transition-state theory on rev-vdW-DF2//r2SCAN+rVV10 (no better than guessing on published processes) gives the initial uptake of (ethylcyclopentadienyl)(pyrrolyl)ruthenium with no inhibitor on clean (0001) surface of ruthenium in comparison with amorphous TiO2 bearing 4.1 OH per square nanometer (precursor at 10 Pa) (remark: this method missed its lab check on sticking probabilities; first steps on ideal surfaces, not a film's selectivity; one patch of a glass that a learned potential made; the limits are for a further step that takes 1 s or no time; this approach missed its lab check on selectivity; uptake on Ru(0001) may be too high) a log10(uptake rate on Ru(0001) / uptake rate on TiO2) at 250 °C, upper limit of 1.0.